DFT-PBE predicts that Li substituting for Co in CsCl-type SiCo [Pm-3m] (1 in 16) has a largest spin moment on one atom of 0.657 μB.